Simulation summary

[DFT-PBEsol] rock-salt MgO with 4 Sr for Mg in 16 formula units, one quasi-random cell, stress-free, space group Cm, pseudocubic axes a ≤ b ≤ c (remark: not checked against measurements; the cell is polar, so this may be a frozen ferroelectric's response; its symmetry isn't settled; includes local shifts around the defects): ionic contribution to the polarization based on formal charges = 6.3 μC/cm²